First-principles data

amorphous GaF3, reaction Ga(HCOO)3* → Ga vacancy + Ga(HCOO)3(g) at a top Ga atom (originally bonded to 5 F), 1.39 nm² cell
functional: RPBE//r2SCAN+rVV10
remark: not checked against measurements; one site of one small amorphous model
desorption energy (E_des) of the etch product: 0.82 eV

SrF2(111), reaction Sr(CO)* + 2 F* → Sr vacancy + SrF2(CO)(g) at a top Sr atom (originally bonded to 7 F), 1.29 nm² cell
functional: ωB97M-V//r2SCAN+rVV10
remark: not checked against measurements
desorption energy (E_des) of the etch product: 6.81 eV

YF₃(010) with one added YF₃ unit, reaction YCl3* → YCl3(g) at the added Y atom (originally bonded to 6 F), A = 1.66 nm² per surface cell
functional: ωB97M-V//r2SCAN+rVV10
remark: not checked against measurements; a state may be metastable
desorption energy (E_des) of the etch product: 2.99 eV

(100) surface of β-ZrF₄ with one ZrF₄ unit added, reaction ZrH2* + 2 F* → ZrH2F2(g) at the added Zr atom (originally bonded to 6 F), A = 1.54 nm² per surface cell
functional: ωB97M-V//r2SCAN+rVV10
remark: not checked against measurements
desorption energy (E_des) of the etch product: 2.39 eV

β-ZrF4(100) with one added ZrF4 unit, reaction Zr(PEt3)* + 4 F* → ZrF4(PEt3)(g) at the added Zr atom (originally bonded to 6 F), 1.54 nm² cell
functional: ωB97M-V//r2SCAN+rVV10
remark: not checked against measurements; a state may be metastable
desorption energy (E_des) of the etch product: 2.63 eV

bare NiO(100), reaction Ni(tfac)2* + 2 H* (on O) → Ni vacancy holding 2 H + Ni(tfac)2(g) (tfac = trifluoroacetylacetonate) at a top Ni atom (originally bonded to 5 O), 1.38 nm² cell
functional: r2SCAN+rVV10
remark: not checked against measurements; another spin state is close in energy; crowded by its periodic images
desorption energy (E_des) of the etch product: 3.24 eV

sixfold-coordinated site on the α-AlF₃ (011̄2) surface, reaction Al(tfac)3* → Al vacancy + Al(tfac)3(g) (tfac = trifluoroacetylacetonate) at a top Al atom (originally bonded to 6 F), A = 1.92 nm² per surface cell
functional: rev-vdW-DF2//r2SCAN+rVV10
remark: not checked against measurements; a state may be metastable
desorption energy (E_des) of the etch product: 2.94 eV

fluorinated monoclinic HfO2(-111), with 18.3 F per nm², reaction Hf(CH3COO)3* + F* → Hf vacancy + HfF(CH3COO)3(g) at a top Hf atom (originally bonded to 6 F; already out on the surface, 6.3 Å from its lattice site), in a rebuilt form of the surface, 1.31 nm² cell
functional: ωB97M-V//r2SCAN+rVV10
remark: not checked against measurements; includes a rearrangement of the surface; the last uptake includes an O atom's return to its site; the surface has many rebuilt forms, and lower ones may exist; the surface is metastable, as it has a lower form
desorption energy (E_des) of the etch product: 4.26 eV